* amorphous InGaZnO4, Ga atom (bonded to 4 O; 3.26 Å from the defect) at interstitial H (charge -1; as H on metal; nearest metals Ga at 1.7 Å, Zn at 1.7 Å, Zn at 2.7 Å, Ga at 3.3 Å and Ga at 3.3 Å): LAK on r2SCAN geometries (remark: such values missed their lab check; a learned potential made the glass; usually not the lowest form at this charge; includes a lasting rearrangement of the glass) quadrupole coupling C_Q of ⁷¹Ga 10.1 MHz
* amorphous Ga-Zn mixed oxide with a molar Ga-to-Zn ratio of 2:1, Ga atom (bonded to 4 O; 3.76 Å from the defect) at an O vacancy holding one H (charge -1; as H on metal; the missing O was bonded to 2 Ga and 1 Zn; nearest metals Ga at 1.4 Å, Zn at 1.8 Å, Ga at 2.2 Å, Ga at 3.1 Å and Ga at 3.2 Å): DFT (r2SCAN) (remark: such values missed their lab check; a learned potential made the glass; metals trap two of the electrons) quadrupole coupling C_Q of ⁷¹Ga -24.2 MHz, field-gradient asymmetry η 0.78
* glassy Ga₂O₃, Ga atom (bonded to 6 O; 3.70 Å from the defect) at interstitial H (charge -1; as H on metal; nearest metals Ga at 1.6 Å, Ga at 2.8 Å, Ga at 2.9 Å, Ga at 3.0 Å and Ga at 3.2 Å): DFT (r2SCAN) (remark: such values missed their lab check; a learned potential made the glass; usually not the lowest form at this charge) quadrupole coupling C_Q of ⁷¹Ga -19.4 MHz, field-gradient asymmetry η 0.60
* amorphous In-Ga mixed oxide with a molar In-to-Ga ratio of 1:2, Ga atom (bonded to 6 O; to 5 O without the defect; 2.54 Å from the defect) at interstitial H (charge -1; as a hydroxyl; nearest metals In at 2.5 Å, In at 2.5 Å, Ga at 2.5 Å, Ga at 2.6 Å and In at 2.6 Å): HSE06 on r2SCAN geometries (remark: such values missed their lab check; a learned potential made the glass; metals trap two of the electrons, and in HSE06 such forms are almost never as stable as charge +1) quadrupole coupling C_Q of ⁷¹Ga -10.1 MHz
* amorphous In-Ga-Zn-O (In:Ga:Zn = 1:4:1), Ga atom (bonded to 5 O; 3.73 Å from the defect) at an O vacancy holding one H (charge -1; as H on metal; the missing O was bonded to 1 In, 1 Ga and 1 Zn; nearest metals Ga at 1.7 Å, In at 2.0 Å, Zn at 2.2 Å, Ga at 3.2 Å and Ga at 3.7 Å): HSE06 on r2SCAN geometries (remark: such values missed their lab check; a learned potential made the glass; metals trap two of the electrons, and in HSE06 such forms are almost never as stable as charge +1) quadrupole coupling C_Q of ⁷¹Ga 22.3 MHz
* amorphous In-Ga mixed oxide with a molar In-to-Ga ratio of 1:5, Ga atom (bonded to 5 O; to 4 O without the defect; 3.94 Å from the defect) at interstitial H (charge +1; as a hydroxyl; nearest metals Ga at 2.4 Å, Ga at 2.6 Å, Ga at 2.9 Å, Ga at 2.9 Å and In at 3.1 Å): HSE06 on r2SCAN geometries (remark: such values missed their lab check; a learned potential made the glass; includes a lasting rearrangement of the glass; the sign means little, as η is near 1) quadrupole coupling C_Q of ⁷¹Ga 14.7 MHz
* amorphous Ga-Zn mixed oxide with a molar Ga-to-Zn ratio of 5:1, Ga atom (bonded to 5 O; 2.84 Å from the defect) at interstitial H (charge -1; as a hydroxyl; nearest metals Ga at 2.5 Å, Ga at 2.8 Å, Ga at 2.8 Å, Ga at 2.8 Å and Zn at 3.2 Å): DFT (r2SCAN) (remark: such values missed their lab check; a learned potential made the glass; metals trap two of the electrons) quadrupole coupling C_Q of ⁷¹Ga 7.2 MHz, field-gradient asymmetry η 0.79
* amorphous In-Ga-Zn-O (In:Ga:Zn = 2:3:1), Ga atom (bonded to 4 O; 3.76 Å from the defect) at an O vacancy (charge +2; the missing O was bonded to 1 In, 1 Ga and 1 Zn; nearest metals Zn at 1.7 Å, Ga at 1.9 Å, In at 2.3 Å, Ga at 3.5 Å and Ga at 3.8 Å): LAK on r2SCAN geometries (remark: such values missed their lab check; a learned potential made the glass) quadrupole coupling C_Q of ⁷¹Ga -14.2 MHz
* amorphous Ga-Zn mixed oxide with a molar Ga-to-Zn ratio of 1:1, Ga atom (neighbours O at 1.80, 1.85 and 1.87 Å; H at 1.57 Å; nearest metal Zn at 3.00 Å; 1.57 Å from the defect) at an O vacancy holding two H (charge 0; as two H on metals; the missing O was bonded to 2 Ga and 1 Zn; nearest metals Ga at 1.7 Å, Ga at 2.0 Å, Zn at 2.4 Å, Zn at 3.0 Å and Zn at 3.3 Å): HSE06 on r2SCAN geometries (remark: such values missed their lab check; a learned potential made the glass) quadrupole coupling C_Q of ⁷¹Ga -9.2 MHz, field-gradient asymmetry η 0.49
* amorphous In-Ga-Zn oxide (In:Ga:Zn = 3:1:1), Ga atom (bonded to 3 O; to 4 O without the defect; 3.12 Å from the defect) at interstitial H (charge -1; as a hydroxyl; nearest metals In at 2.7 Å, In at 2.7 Å, In at 2.7 Å, In at 2.8 Å and Ga at 3.1 Å): LAK on r2SCAN geometries (remark: such values missed their lab check; a learned potential made the glass; metals trap two of the electrons, and in HSE06 such forms are almost never as stable as charge +1; includes a lasting rearrangement of the glass) quadrupole coupling C_Q of ⁷¹Ga 21.9 MHz
* amorphous Ga-Zn mixed oxide with a molar Ga-to-Zn ratio of 1:5, Ga atom (bonded to 4 O at 1.82 to 1.88 Å), quenched, defect-free, sample ID 4: HSE06 on r2SCAN geometries (remark: such values missed their lab check; a learned potential made the glass) quadrupole coupling C_Q of ⁷¹Ga 9.8 MHz
* amorphous In-Ga-Zn-O (In:Ga:Zn = 3:2:1), Ga atom (bonded to 6 O; 3.91 Å from the defect) at an O vacancy (charge 0; the missing O was bonded to 1 In, 2 Ga and 1 Zn; nearest metals Ga at 1.8 Å, In at 1.8 Å, Zn at 2.5 Å, Ga at 2.5 Å and Ga at 3.5 Å): LAK on r2SCAN geometries (remark: such values missed their lab check; a learned potential made the glass) quadrupole coupling C_Q of ⁷¹Ga 15.8 MHz
* amorphous In-Ga-Zn-O (In:Ga:Zn = 1:2:1), Ga atom (bonded to 6 O; 3.81 Å from the defect) at an O vacancy with one H 2.4 Å away (charge -1; as H on metal; the missing O was bonded to 3 Ga; the metals nearest to the vacant site are Ga at 1.4 Å, Zn at 2.0 Å, Ga at 2.3 Å, Zn at 3.0 Å and Ga at 3.2 Å): HSE06 on r2SCAN geometries (remark: such values missed their lab check; a learned potential made the glass; metals trap two of the electrons, and in HSE06 such forms are almost never as stable as charge +1) quadrupole coupling C_Q of ⁷¹Ga 18.7 MHz
* amorphous In-Ga-Zn oxide (In:Ga:Zn = 1:3:6), Ga atom (with a share of the trapped electrons; neighbours O at 1.86, 1.90 and 1.98 Å; nearest metal Ga at 2.43 Å; 1.47 Å from the defect) at an O vacancy (charge 0; the missing O was bonded to 2 Ga and 1 Zn; nearest metals Ga at 1.5 Å, Ga at 1.6 Å, Zn at 2.4 Å, Ga at 3.3 Å and Zn at 3.5 Å): DFT (r2SCAN) (remark: such values missed their lab check; a learned potential made the glass) quadrupole coupling C_Q of ⁷¹Ga -21.3 MHz, field-gradient asymmetry η 0.76